Simulation summary

GaAs (F-43m), Au on Ga's site at the Ga core of the Lomer edge dislocation, Burgers vector 1/2⟨110⟩, line along ⟨110⟩, glide plane (001), core structure: 5/7 ring, one defect per 16.0 Å of line; HSE06 on r²SCAN geometries (remark: not checked against measurements; includes the potential of a charged line, which depends on the cell; the crystal between the cell's cores is strongly sheared); transition level above the bulk valence band (+2/+1, at the core) 0.37 eV; transition level above the bulk valence band (+1/-1, at the core) 0.59 eV
SiC (P6<sub>3</sub>mc), substitutional Cl on the C site at the C-core 90° Shockley partial in the basal plane, 4H polytype, Burgers vector 1/3⟨1-100⟩, line along ⟨11-20⟩, glide plane (0001), core structure: glide set, with the double-period reconstruction, one defect per 12.3 Å of line; HSE06 on r²SCAN geometries (remark: not checked against measurements); transition level above the bulk valence band (+2/+1, in the bulk) 2.23 eV; transition level above the bulk valence band (+1/0, in the bulk) 2.52 eV; transition level above the bulk valence band (0/-1, in the bulk) 2.86 eV
GaP (F-43m), interstitial H at the core of the 30° Shockley partial dislocation with P core atoms, Burgers vector 1/6⟨112⟩, line along ⟨110⟩, glide plane (111), core structure: glide set, with its core atoms paired along the line, one defect per 15.4 Å of line; HSE06 on r²SCAN geometries (remark: not checked against measurements; includes the potential of a charged line, which depends on the cell); transition level above the bulk valence band (+1/-1, at the core) 0.40 eV